First-principles data

Cd₄Ge₂Li₂Mg₁₁Te₁₈ (space group C222), neutral missing Cd atom / DFT (r2SCAN) / change of the net moment by a vacancy: 1.99 μB
Mg₃Te₁₂TlZn₈(001) slab (space group P1) / DFT (r2SCAN) / surface energy: 0.3 J/m²
AlC₄NSi₄ (space group P3m1) / DFT (r2SCAN) / volume: 10 Å³ per atom
Ga₃N₄Tl (space group I4̄2m) / hybrid DFT (HSE06) / formation energy: -0.1 eV per atom
Cu₃Ga (space group Pmmn) / DFT (r2SCAN) / volume: 12 Å³ per atom
C₃₂Ca₆F₇ (space group R3) / DFT (r2SCAN) / volume: 12 Å³ per atom
Al₃Th(111) slab (space group Pm3̄m) / DFT (r2SCAN) / surface energy: 1.1 J/m²
AgAlSeTe (space group I2₁2₁2₁) / r2SCAN+rVV10 / formation energy: -0.5 eV per atom